First-principles data

bare ruthenium(0001), reaction Ru(dmbd)(CO)3 → C9H9O3Ru* + H* (by C-H scission; Ru(dmbd)(CO)3 = tricarbonyl(2,3-dimethylbutadiene)ruthenium) at a full inhibitor layer of butanal (bound by butanal → C4H7O* + ½ H2; 3.8 per nm²), less one molecule per cell,, 10 Pa gas pressure, 1.57 nm² cell; transition-state theory on rev-vdW-DF2//r2SCAN+rVV10 (remark: not checked against measurements; with estimated vibrations); common logarithm of the forward reaction rate coefficient (per second, from the adsorbed state) at 250 °C 4.6
gaseous SnMe2(CF3), name: dimethyl(trifluoromethyl)tin; ωB97M-V//ωB97X-D3(BJ); cation energy change on optimisation from the neutral molecule's geometry -0.99 eV; E(anion//anion) − E(anion//neutral) -0.65 eV
beta-gallium sesquioxide (No. 12), lithium dopant on a gallium site, gallium site having 6 oxygen neighbours, mean distance 2.00 Å, excess of spin-up over spin-down worth 1 μB at charge -1 and 0 μB at charge -2, charge -1 relaxed to a metastable form; r2SCAN + one-dimensional multiphonon theory with HSE06 coupling (remark: the host also self-traps holes; from an extrapolated curve; other routes probably dominate; near or past the s-wave limit, so it only shows fast capture; such values missed their lab check badly, and real capture can be far faster); σ_p (direct multiphonon, 300 K, q = -2) 4.5e-14 cm²
the reaction CCCC* → CCC* + C* on Si-terminated tetragonal WSi2(112); rev-vdW-DF2 (remark: the surface itself rearranges; the barrier may be too low, as DFT didn't follow the whole path; the barrier may be far too high, as the path may not begin at the reactant's lowest pose); r‡(C–C), breaking bond 2.17 Å; absolute value of the transition-state imaginary frequency, frozen slab 151 cm^-1; net Bader charge of the adsorbate at the transition state -4.06 e; change in forward activation energy on including zero-point energy -0.09 eV